DFT results

PBEsol on r²SCAN+rVV10 geometries gives Sr on the Hf sublattice at the 180° domain boundary on (100) in polar orthorhombic HfO2 (Pca2_1, No. 29) (defect of charge -2 at (0, 0, 0) in paraelectric parent coordinates, one per 51 Å² of wall, tetragonal pattern unreversed, polar layers unshifted, oxygen staying within its cation tetrahedron as the wall advances) (remark: not checked against measurements; the fixed cell favours places midway through a step; depends on the cell's width; uncorrected for its images' field, which can attract the wall) an energy barrier for the domain wall to step through the defect in the easier direction of 0.005 eV, an activation energy of the single wall step that crosses the defect, taken in the harder direction of 0.006 eV, an overall activation energy for the domain wall to cross the defect, easier direction of 0.482 eV and an overall activation energy for the domain wall to cross the defect, harder direction of 0.491 eV.
r²SCAN-D4//ωB97X-D3(BJ) gives the electron-induced heterolytic cleavage RuI(CO)2 → Ru(CO)2⁺ + I⁻ in the gas phase (remark: not checked against measurements) a thermochemical onset at 0 K of 7.54 eV.
ωB97M-V//r²SCAN+rVV10 gives the reaction N-MoF5* + NH3 + NH3 → N-MoF4(NH2)* + NH3·HF (co-reactant's ligand exchange; following N-H* + MoF6 → N-MoF5* + HF; the grafted Mo is bonded to one N of the surface; one surface proton has also moved) on β-Si3N4 (0001) surface with NH2 and NH densities of 6.0 and 6.0 nm⁻², respectively (1.50 nm² surface cell) (remark: not checked against measurements) a coadsorption energy Eco-ads of both molecules before they react, negative if bound of -1.01 eV and a reaction energy ΔE, separated reactants → adsorbed products (before desorption) of -0.36 eV.
binary-encounter-Bethe (BEB) theory on Hartree-Fock orbitals with an ωB97M-V threshold gives gaseous BiBr (name: bismuth monobromide) (remark: not checked against measurements) a total ionization cross section at an incident electron energy of 70 eV of 9.28 Å², a total ionization cross section at an incident electron energy of 100 eV of 8.38 Å², a total ionization cross section at an incident electron energy of 200 eV of 5.99 Å², a total ionization cross section at an incident electron energy of 500 eV of 3.24 Å² and a total ionization cross section at an incident electron energy of 1000 eV of 1.90 Å².
r²SCAN+rVV10 predicts that HF adsorbed on hydroxylated hexagonal La2O3(0001) with 10.0 OH per nm² (associative (non-dissociative) adsorption at 0.83 nm⁻²) (remark: one of several forms of this termination; the surface is metastable, as it has a lower form; at best metastable, as a reacted form is lower in r2SCAN+rVV10) has a d_min(H···O) for F-H···O hydrogen bonds donated by the adsorbate of 1.28 Å and a largest F-H bond length change upon adsorption of 0.154 Å.
r²SCAN with spin–orbit coupling + Boltzmann transport gives tetragonal Pt2Si (remark: the same calculation in r2SCAN missed its lab check) an a-axis phonon-limited resistivity at 673 K of 13.3 μΩ cm, a ρc(673 K), phonon-limited of 10.8 μΩ cm and a ρph,avg at 673 K (average over directions) of 12.4 μΩ cm.
ωB97M-V//ωB97X-D3(BJ) gives VOCl3 + HCl → V(OH)Cl4 (addition, gas phase) (remark: not checked against measurements) an enthalpy of activation at 298 K (singlet pathway, from separated reactants) of 121.2 kJ/mol.
LDA predicts that polar orthorhombic (Pca21) HfO2 with uncompensated vacancies on 3.12% of the O sites ((001) film at 0% biaxial strain, Hf32O62 cell, uniform polarization reversal through the tetragonal structure) (remark: the same calculation in r2SCAN+rVV10 missed its lab check; real films switch at far lower fields) has a forward intrinsic coercive field (maximum-slope estimate from the switching path) of 18.9 MV/cm and a backward intrinsic coercive field (maximum-slope estimate from the switching path) of 18.5 MV/cm.
HISS gives a vacant O site with 2 additional F near the a-SiO2/a-InGaZnO4 interface (model #2) (at a depth of 6.6 Å in amorphous InGaZnO4 from interface 1) (remark: one site in one model; a nearby site is lower; a lower state of another sort isn't counted; a lower structure may be missing; not checked against measurements) an energy required to remove 2 F as free atoms, with EF at the VBM of amorphous InGaZnO4 of 4.67 eV and an energy required to remove 2 F as free atoms, with EF at the mid-gap of amorphous InGaZnO4 of 8.23 eV.
ωB97M-V/SMD//B3LYP-D4 with 12 explicit outer waters plus a DLPNO-CCSD(T) correction found without them predicts that the reaction [Si(OH)4](aq) ⇌ [SiO(OH)3]⁻(aq) + H⁺(aq) (remark: the same calculation in ωB97M-V/SMD missed its lab check; the method's mean absolute error on like measurements is 1.9 log units) has a pKa (25 °C) of 9.3.
PBEsol ΔSCF on r²SCAN geometries gives Si on As's site next to interstitial H in zinc-blende GaAs (F-43m) (charge 0, atom: Ga with 1 Si at 2.38 Å and 3 As at 2.46 Å, 2.4 Å from the defect) (remark: such values missed their lab check, which had only other elements; one k-point can split like atoms by about 0.3 eV) a Ga 2p core-level shift (CLS) referenced to the ideal bulk crystal of -0.26 eV.
detailed balance with unit sticking on optB88-vdW//rev-vdW-DF2 gives Hhfac adsorbed on Al-terminated θ-CuAl2(001) (Hhfac: hexafluoroacetylacetone (enol)) (remark: the same calculation in rev-vdW-DF2 missed its lab check on binding energies) a log10(k_des/s⁻¹) at 200 °C of -15.4, a log10(k_des/s⁻¹) at 300 °C of -9.3 and a log10(k_des/s⁻¹) at 400 °C of -5.1.